Within r2SCAN+rVV10, Zr3O (0001) on ScNi2 (111) is found to have a work of separation W_sep of 4.59 J/m2, a minimum distance across the interface d_min of 2.43 Å and a work function difference (film minus the substrate) of -0.366 eV.